compound & space group & method & formation energy [eV per atom] & experiment \\
\hline
tetragonal INi$_2$Si$_2$Sm$_2$ & P$\bar{4}$m2, no. 115 & r2SCAN meta-GGA & -0.96 & - \\
trigonal CeCs$_3$O$_8$P$_2$ & P$\bar{3}$m1, no. 164 & r2SCAN+U & -2.85 & - \\
Sm2HfN3 & P-3m1 & r2SCAN meta-GGA & -1.83 & - \\
monoclinic N$_9$Ra$_2$Zr$_6$ & P2$_1$/c, no. 14 & r2SCAN meta-GGA & -1.64 & - \\
Ni4GaAl3 & P6/mmm & r2SCAN meta-GGA & -0.48 & - \\
cubic AgCu$_3$Sc$_4$ & Im$\bar{3}$m, no. 229 & r2SCAN meta-GGA & -0.25 & - \\
orthorhombic F$_3$NaPd & Pnma, no. 62 & r2SCAN meta-GGA & -2.00 & - \\
hexagonal ScTe$_3$V$_2$ & P6$_3$22, no. 182 & r2SCAN+rVV10 & -0.82 & - \\
trigonal C$_6$NaSiSrZn & P$\bar{3}$m1, no. 164 & r2SCAN meta-GGA & -0.14 & - \\
Hf4GaC3 & R-3m & r2SCAN meta-GGA & -0.98 & - \\
beta-PbO & Pbcm & r2SCAN+rVV10 & -1.27 & formation enthalpy = -217.3 kJ/mol (massicot (yellow), 298.15 K) \\
SrTh5Sb3 & I4/mmm & r2SCAN+rVV10 & -0.79 & - \\
monoclinic S$_{17}$Se$_6$Zn$_{24}$ & Pm, no. 6 & r2SCAN meta-GGA & -0.89 & - \\
rhombohedral Ga$_8$In$_2$Ni$_3$Pt$_2$ & R$\bar{3}$m, no. 166 & r2SCAN meta-GGA & -0.41 & - \\
orthorhombic Nb$_6$Si$_5$ & Ccce, no. 68 & r2SCAN meta-GGA & -0.45 & - \\
Ca5Ga12(OH)8S12Cl2 & P-3m1 & HSE06+D3 & -1.39 & - \\
orthorhombic AuCu$_{11}$O$_{16}$RbSr$_3$ & Imm2, no. 44 & HSE06 hybrid DFT & -1.08 & - \\
needle-like strontium hafnium selenide & - & r2SCAN+rVV10 & -1.86 & - \\
cubic O$_6$Rb$_2$SrXe & Fm$\bar{3}$m, no. 225 & r2SCAN meta-GGA & -0.99 & - \\
monoclinic Ge$_9$O$_{17}$ & P2$_1$, no. 4 & r2SCAN meta-GGA & -1.74 & - \\
MoP2 & Cmc21 & r2SCAN meta-GGA & -0.56 & - \\
tetragonal Al$_3$Ir$_4$RbSb & P4/nmm, no. 129 & r2SCAN+rVV10 & -0.78 & - \\
red mercury diiodide & - & HSE06+D3 & -0.36 & formation enthalpy = -105.4 kJ/mol (α (red, tetragonal), 298.15 K) \\
hexagonal As$_3$Co$_{10}$ & P6$_3$/mmc, no. 194 & r2SCAN meta-GGA & 0.03 & - \\